ZnF2(110) facet, reaction Zn* + 2 F* + 2 CO(g) → Zn vacancy + ZnF2(CO)2(g) at a top Zn atom (originally bonded to 5 F), surface unit cell of 1.65 nm² by r2SCAN+rVV10 (remark: not checked against measurements) => net reaction energy per atom removed 3.44 eV
chlorinated monoclinic HfO2(-111), with 9.2 Cl per nm², reaction Hf* + 4 Cl* + 2 Hhfac(g) → Hf vacancy + HfCl2(hfac)2(g) + 2 HCl(g) at a top Hf atom (originally bonded to 4 O and 3 Cl), 1.31 nm² cell by ωB97M-V//r2SCAN+rVV10 (remark: r2SCAN+rVV10 missed its lab check on which materials etch; includes the strain of a crowded layer; may include a rearrangement of the surface) => net reaction energy per atom removed 0.81 eV
LiF(100) facet, reaction Li* + F* + SiH4(g) → Li vacancy + LiH(g) + SiH3F(g) at a top Li atom (originally bonded to 5 F), surface unit cell of 1.18 nm² by rev-vdW-DF2//r2SCAN+rVV10 (remark: r2SCAN+rVV10 missed its lab check on which materials etch) => net reaction energy per atom removed 4.82 eV
InF3 bulk (space group R-3c), etch reaction InF3(s) + HNMe2(g) → InF2(NMe2)(g) + HF(g) by HSE06-D3(BJ)//r2SCAN+rVV10 (remark: only r2SCAN+rVV10 has a lab check's verdict) => net reaction energy per atom removed 3.65 eV
HfF4 bulk (space group C2/c), etch reaction HfF4(s) + Hacac(g) → HfF3(acac)(g) + HF(g) by rev-vdW-DF2//r2SCAN+rVV10 (remark: only r2SCAN+rVV10 has a lab check's verdict) => net reaction energy per atom removed 1.80 eV
six-coordinated surface site of GaF3(01-12), reaction Ga* + 3 F* + 3 SiCl4(g) → Ga vacancy + GaCl3(g) + 3 SiFCl3(g) at a top Ga atom (originally bonded to 6 F), surface unit cell of 2.01 nm² by HSE06-D3(BJ)//r2SCAN+rVV10 (remark: r2SCAN+rVV10 missed its lab check on which materials etch) => net reaction energy per atom removed 1.46 eV
fluorinated β-Ga2O3 (010) surface with an F coverage of 11.6 nm⁻², reaction Ga* + 3 F* + CH3SH(g) → Ga vacancy + GaF2(SCH3)(g) + HF(g) at a top Ga atom (originally bonded to 3 F and 2 O), surface unit cell of 1.37 nm² by ωB97M-V//r2SCAN+rVV10 (remark: r2SCAN+rVV10 missed its lab check on which materials etch; the surface is metastable, as it has a lower form) => net reaction energy per atom removed 4.62 eV
MnCl2 bulk (space group R-3m), etch reaction MnCl2(s) + 2 Hacac(g) → Mn(acac)2(g) + 2 HCl(g) by rev-vdW-DF2//r2SCAN+rVV10 (remark: only r2SCAN+rVV10 has a lab check's verdict) => net reaction energy per atom removed 1.85 eV
amorphous ZrF4, reaction Zr* + 4 F* + 3 CH4(g) → Zr vacancy + ZrF(CH3)3(g) + 3 HF(g) at a top Zr atom (originally bonded to 6 F), 1.39 nm² cell by r2SCAN+rVV10 (remark: this method missed its lab check on which materials etch; one site of one small amorphous model) => net reaction energy per atom removed 10.41 eV
fluorinated wurtzite ZnO(10-10), with 11.9 F per nm², reaction Zn* + 2 F* + 2 pyridine(g) → Zn vacancy + ZnF2(py)2(g) (py = pyridine) at a top Zn atom (originally bonded to 4 F and 1 O), 1.34 nm² cell by ωB97M-V//r2SCAN+rVV10 (remark: not checked against measurements; the surface is metastable, as it has a lower form) => net reaction energy per atom removed 0.59 eV
Al2O3 bulk (space group R-3c), etch reaction 1/2 Al2O3(s) + 3 HCl(g) + CO(g) → AlCl3(CO)(g) + 1.5 H2O(g) by rev-vdW-DF2//r2SCAN+rVV10 (remark: only r2SCAN+rVV10 has a lab check's verdict) => net reaction energy per atom removed 0.81 eV
SnF4(001) facet, reaction Sn* + 4 F* + 2 PMe3(g) → Sn vacancy + SnF4(PMe3)2(g) at a top Sn atom (originally bonded to 6 F), surface unit cell of 1.65 nm² by ωB97M-V//r2SCAN+rVV10 (remark: not checked against measurements) => net reaction energy per atom removed 1.83 eV
ScF3 bulk (space group Pm-3m), etch reaction ScF3(s) + 3 HI(g) → ScI3(g) + 3 HF(g) by r2SCAN+rVV10 => net reaction energy per atom removed 4.38 eV
solid Co (space group P63/mmc), etch reaction Co(s) + CH3COOH(g) → Co(CH3COO)(g) + 0.5 H2(g) by r2SCAN+rVV10 (remark: its electronic state is in doubt) => net reaction energy per atom removed 3.60 eV
(100) crystal plane of beta-phase ZrF4, as a surface, reaction Zr* + 4 F* + 2 SiCl4(g) → Zr vacancy + ZrF2Cl2(g) + 2 SiFCl3(g) at a top Zr atom (originally bonded to 6 F), surface unit cell of 1.54 nm² by rev-vdW-DF2//r2SCAN+rVV10 (remark: r2SCAN+rVV10 missed its lab check on which materials etch) => net reaction energy per atom removed 2.06 eV
α-AlF3(11-20), reaction Al* + 3 F* + Hhfac(g) → Al vacancy + AlF2(hfac)(g) + HF(g) at a top Al atom (originally bonded to 5 F), 1.39 nm² cell by rev-vdW-DF2//r2SCAN+rVV10 (remark: r2SCAN+rVV10 missed its lab check on which materials etch) => net reaction energy per atom removed 2.72 eV
amorphous AlOF, reaction Al* + 3 F* + Hacac(g) → Al vacancy + AlF2(acac)(g) + HF(g) at a top Al atom (originally bonded to 4 F and 2 O), in a rebuilt form of the surface, 1.39 nm² cell by HSE06-D3(BJ)//r2SCAN+rVV10 (remark: r2SCAN+rVV10 missed its lab check on which materials etch; one site of one small amorphous model) => net reaction energy per atom removed 4.08 eV
fluorinated monoclinic HfO2(-111), with 18.3 F per nm², reaction Hf* + 4 F* + 2 Hacac(g) → Hf vacancy + HfF2(acac)2(g) + 2 HF(g) at a top Hf atom (originally bonded to already come out onto the surface, 6.3 Å from its site, and has 6 F), in a rebuilt form of the surface, 1.31 nm² cell by rev-vdW-DF2//r2SCAN+rVV10 (remark: r2SCAN+rVV10 missed its lab check on which materials etch; the surface has many rebuilt forms, and lower ones may exist; the surface is metastable, as it has a lower form) => net reaction energy per atom removed 1.90 eV
clean In2O3(111), bixbyite (D5_3) structure, reaction In* + 3 CF3COOH(g) → In vacancy holding 3 H + In(CF3COO)3(g) at a top In atom (originally bonded to 5 O), surface unit cell of 1.78 nm² by rev-vdW-DF2//r2SCAN+rVV10 (remark: r2SCAN+rVV10 missed its lab check on which materials etch) => net reaction energy per atom removed -0.65 eV
CuCl2(001) facet, reaction Cu* + 2 Cl* + 2 CH4(g) → Cu vacancy + Cu(CH3)2(g) + 2 HCl(g) at a top Cu atom (originally bonded to 4 Cl), surface unit cell of 1.67 nm² by HSE06-D3(BJ)//r2SCAN+rVV10 (remark: r2SCAN+rVV10 missed its lab check on which materials etch; a lower magnetic state may exist; its electronic state is in doubt) => net reaction energy per atom removed 6.80 eV
fluorinated rutile SnO2(110), with 9.3 F per nm², reaction Sn* + 4 F* + Al(CH3)3(g) → Sn vacancy + SnF3(CH3)(g) + AlF(CH3)2(g) at a top Sn atom (originally bonded to 5 O and 1 F), 1.29 nm² cell by ωB97M-V//r2SCAN+rVV10 (remark: r2SCAN+rVV10 missed its lab check on which materials etch; sensitive to the slab's thickness) => net reaction energy per atom removed 4.07 eV
NiO bulk (space group Fm-3m), etch reaction NiO(s) + 2 HCl(g) + 2 NMe3(g) → NiCl2(NMe3)2(g) + H2O(g) by HSE06-D3(BJ)//r2SCAN+rVV10 (remark: only r2SCAN+rVV10 has a lab check's verdict) => net reaction energy per atom removed -1.63 eV
NiF2 bulk (space group P42/mnm), etch reaction NiF2(s) + 2 Hacac(g) → Ni(acac)2(g) + 2 HF(g) by HSE06-D3(BJ)//r2SCAN+rVV10 (remark: only r2SCAN+rVV10 has a lab check's verdict; another spin state is close in energy) => net reaction energy per atom removed 1.74 eV
bulk NiCl2 (space group R-3m), etch reaction NiCl2(s) + 2 HBr(g) → NiBr2(g) + 2 HCl(g) by ωB97M-V//r2SCAN+rVV10 (remark: only r2SCAN+rVV10 has a lab check's verdict) => net reaction energy per atom removed 2.34 eV
clean (0001) face of hexagonal-phase La2O3, reaction La* + 3 CH3OH(g) → La vacancy holding 3 H + La(OCH3)3(g) at a top La atom (originally bonded to 6 O), surface unit cell of 1.20 nm² by RPBE//r2SCAN+rVV10 (remark: r2SCAN+rVV10 missed its lab check on which materials etch) => net reaction energy per atom removed 0.03 eV
ZrO2(-111) (monoclinic, fluorinated surface, 18.0 F/nm²), reaction Zr* + 4 F* + TMEDA(g) → Zr vacancy + ZrF4(TMEDA)(g) (TMEDA = tetramethylethylenediamine) at a top Zr atom (originally bonded to already come out onto the surface, 6.4 Å from its site, and has 6 F), 1.33 nm² cell of a rebuilt version of the surface by rev-vdW-DF2//r2SCAN+rVV10 (remark: not checked against measurements; the surface has many rebuilt forms, and lower ones may exist; the surface is metastable, as it has a lower form) => net reaction energy per atom removed 0.25 eV
CoCl2 bulk (space group R-3m), etch reaction CoCl2(s) + 2 PEt3(g) → CoCl2(PEt3)2(g) by RPBE//r2SCAN+rVV10 (remark: only r2SCAN+rVV10 has a lab check's verdict; another spin state is close in energy) => net reaction energy per atom removed -1.26 eV
Y2O3 bulk (space group Ia-3), etch reaction 1/2 Y2O3(s) + 3 HCl(g) + NH3(g) → YCl3(NH3)(g) + 1.5 H2O(g) by RPBE//r2SCAN+rVV10 (remark: only r2SCAN+rVV10 has a lab check's verdict) => net reaction energy per atom removed -1.03 eV